Computed values

When an O atom (neighbours Ga at 1.84 Å (which has 3 O), Zn at 1.92 Å (4 O), In at 2.08 Å (5 O); 2.85 Å from the defect) at an O vacancy (charge +1; the missing O was bonded to 2 In and 1 Ga; nearest metals In at 1.8 Å, Ga at 2.0 Å, Zn at 3.0 Å, In at 3.1 Å and Ga at 3.4 Å) in low-density a-InGaZnO4 (ρ = 4.75 g/cm³) is calculated with LAK on r2SCAN geometries (remark: a learned potential made the glass; this form is never the stable one in HSE06), the s-orbital spin population in the atom's PAW sphere is 0.004 electrons and the p contribution to the atom's net spin in its projector augmented-wave (PAW) sphere is 0.064 electrons.